Computed values

1. CH-covered Al-terminated NiAl(100), periodic surface cell of 1.0 square nanometres: optB88-vdW//rev-vdW-DF2 (remark: not checked against measurements) mean reaction energy per adsorbate for forming the adlayer from CH4(g) and H2(g), at 1.0 nm⁻² 0.56 eV, mean reaction energy per adsorbate for forming the adlayer from CH4(g) and H2(g), at 4.0 nm⁻² 0.89 eV, mean reaction energy per adsorbate for forming the adlayer from CH4(g) and H2(g), at 8.0 nm⁻² 1.10 eV, mean reaction energy per adsorbate for forming the adlayer from CH4(g) and H2(g), at 9.0 nm⁻² 1.11 eV, mean reaction energy per adsorbate for forming the adlayer from CH4(g) and H2(g), at 10.0 nm⁻² 1.36 eV, mean reaction energy per adsorbate for forming the adlayer from CH4(g) and H2(g), at 12.1 nm⁻² 1.69 eV